DFT results

| crystal | symmetry | measured | theory | result |
|---|---|---|---|---|
| K2PbCu(NO2)6 | Fmmm | K2PbCu(NO2)6 (Fm-3): refractive index 1.8 (at 589 nm) | r²SCAN and HSE06 | electronic dielectric constant 2.90; ionic dielectric constant 7.66; index of refraction 1.70; birefringence Δn 0.097; normal-incidence reflectance below the band gap 0.068; electronic part of the polarisability (α_el) 27.9 Å³ per formula unit |
| lithium scandate | I4₁/amd | - | HSE06 hybrid DFT | electronic dielectric constant 3.70; index of refraction 1.92; birefringence Δn 0.005; normal-incidence reflectance below the band gap 0.100; electronic part of the polarisability (α_el) 4.58 Å³ per formula unit |
| Al(OH)₂Cl·2H₂O | C2/c | - | r²SCAN and r²SCAN+rVV10 | electronic dielectric constant 2.31; ionic dielectric constant 2.52; index of refraction 1.52; birefringence Δn 0.043; normal-incidence reflectance below the band gap 0.042; electronic part of the polarisability (α_el) 8.77 Å³ per formula unit |
| Ba3SrTa2O9 | P-3m1 | - | HSE06 hybrid DFT | electronic dielectric constant 3.90; index of refraction 1.97; birefringence Δn 0.053; normal-incidence reflectance below the band gap 0.107; electronic part of the polarisability (α_el) 27.4 Å³ per formula unit |
| Cs2Mg(H2P2O7)2·2H2O | P-1 | - | r2SCAN meta-GGA | electronic dielectric constant 2.31; ionic dielectric constant 3.15; index of refraction 1.52; birefringence Δn 0.037; normal-incidence reflectance below the band gap 0.043; electronic part of the polarisability (α_el) 28.3 Å³ per formula unit |
| Sr6YAl(BO3)6 | R-3 | - | r2SCAN meta-GGA | electronic dielectric constant 3.01; ionic dielectric constant 7.20; index of refraction 1.74; birefringence Δn 0.015; normal-incidence reflectance below the band gap 0.072; electronic part of the polarisability (α_el) 37.2 Å³ per formula unit |
| Ba2ScRuO6 | Fm-3m | - | r²SCAN and HSE06 | electronic dielectric constant 5.43; ionic dielectric constant 24.9; index of refraction 2.33; birefringence Δn 0.000; normal-incidence reflectance below the band gap 0.160; electronic part of the polarisability (α_el) 19.2 Å³ per formula unit |
| minyulite (KAl₂(PO₄)₂F·4H₂O) | - | refractive index 1.528 (orthorhombic, at 589 nm, least principal value) | HSE06 hybrid DFT | electronic dielectric constant 2.33; index of refraction 1.53; birefringence Δn 0.011; normal-incidence reflectance below the band gap 0.043; electronic part of the polarisability (α_el) 18.0 Å³ per formula unit |
| AgGaSnSe4 | I-4 | - | r²SCAN and r²SCAN+rVV10 | electronic dielectric constant 7.66; ionic dielectric constant 2.87; index of refraction 2.77; birefringence Δn 0.019; normal-incidence reflectance below the band gap 0.220; electronic part of the polarisability (α_el) 30.8 Å³ per formula unit |
| Ba₂Cu₂O₃ | C2/m | - | HSE06 hybrid DFT | electronic dielectric constant 3.74; index of refraction 1.93; birefringence Δn 0.027; normal-incidence reflectance below the band gap 0.101; electronic part of the polarisability (α_el) 16.8 Å³ per formula unit |
| jacobsite (Mn ferrite) | - | refractive index 2.3 (jacobsite, at 589 nm) | r²SCAN+U and HSE06 | electronic dielectric constant 5.33; ionic dielectric constant 11.2; index of refraction 2.31; birefringence Δn 0.000; normal-incidence reflectance below the band gap 0.156; electronic part of the polarisability (α_el) 10.9 Å³ per formula unit |
| INpO₅ | Pna2₁ | - | HSE06 hybrid DFT | electronic dielectric constant 3.53; index of refraction 1.88; birefringence Δn 0.101; normal-incidence reflectance below the band gap 0.093; electronic part of the polarisability (α_el) 12.8 Å³ per formula unit |